Simulation summary

compound  system  theory  result
first-order saddle point along the gas-phase oxidative-addition pathway from NiCl<sub>2</sub> + SiHCl<sub>3</sub> to NiH(SiCl<sub>3</sub>)Cl<sub>2</sub>  on the S = 1 surface  ωB97X-D3(BJ)  bond-breaking Si···H distance 3.27 angstrom; bond order (Mayer) of the Si–H bond undergoing cleavage 0.00; length of the forming Ni–Si bond 2.79 angstrom; Mayer bond order (MBO) of the Ni–Si bond being formed 0.24; length of the forming Ni–H bond 1.40 angstrom; Mayer bond order (MBO) of the Ni–H bond being formed 0.81
the first transition state in the aqueous cleavage of the Si-H bond of SiH(CH3)2-H (a cluster model of hydrogen-rich SiC or SiCO) by OH⁻  3 further explicit waters, etchant at 1 mol/L, associative path; at this point: Si-O forms  B3LYP-D4/C-PCM  Si-H bond distance (bond to the leaving group) 1.493 angstrom; imaginary frequency (absolute value) 121 cm⁻¹; length of the forming Si–O bond 2.258 angstrom; angle between the forming bond and the leaving-group bond 79 deg
first transition state in the aqueous cleavage of the Si-H bond of Si(SiH3)(OH)2-H (a cluster model of silicon) by HF2⁻ with NH4⁺  3 further explicit waters, etchant at 1 mol/L, its parts already together, associative path; at this point: Si-F forms  B3LYP-D4/C-PCM  Si-H bond distance (bond to the leaving group) 1.480 angstrom; imaginary frequency (absolute value) 78 cm⁻¹; length of the forming Si–F bond 2.488 angstrom; angle between the forming bond and the leaving-group bond 79 deg
the second transition state in the aqueous oxidation of the Si-H bond of Si(SiH3)(SnH3)(OH)-H (a cluster model of SiGeSn) by peracetic acid  3 further explicit waters, etchant at 1 mol/L, multistep oxidation; at this point: 2 H transfers  B3LYP-D4/C-PCM  Si-H bond distance (bond to the leaving group) 1.489 angstrom; imaginary frequency (absolute value) 525 cm⁻¹
second transition state in the aqueous cleavage of the Si-H bond of Si(SiH3)(OH)2-H (a cluster model of silicon) by NH2O⁻  3 further explicit waters, etchant at 1 mol/L, associative path; at this point: Si-H breaks  B3LYP-D4/C-PCM  Si-H bond distance (bond to the leaving group) 2.651 angstrom; imaginary frequency (absolute value) 164 cm⁻¹
the intermediate in the aqueous cleavage of the Si-H bond of SiH(SiH3)2-H (a cluster model of silicon) by F⁻  6 further explicit waters, etchant at 1 mol/L, associative path; at this point: adduct  B3LYP-D4/C-PCM  Si-H bond distance (bond to the leaving group) 1.492 angstrom; new Si–F bond length 1.976 angstrom; angle between the newly bound group and the leaving group at the reaction center 84 deg
third transition state in the aqueous cleavage of the Si-H bond of Si(OSiH3)(SiH3)2-H (a cluster model of silicon's native oxide) by HF with H3O⁺  3 further explicit waters, etchant at 1 mol/L, its parts already together, associative path; at this point: Si-H breaks and H transfer  B3LYP-D4/C-PCM  Si-H bond distance (bond to the leaving group) 1.744 angstrom; imaginary frequency (absolute value) 826 cm⁻¹
second transition state in the aqueous oxidation of the Si-H bond of SiH3-H by H2O2 with F⁻  3 further explicit waters, etchant at 1 mol/L, its parts already together, multistep oxidation; at this point: H-O forms, Si-H breaks, O-O breaks and H transfer  B3LYP-D4/C-PCM  Si-H bond distance (bond to the leaving group) 1.607 angstrom; imaginary frequency (absolute value) 710 cm⁻¹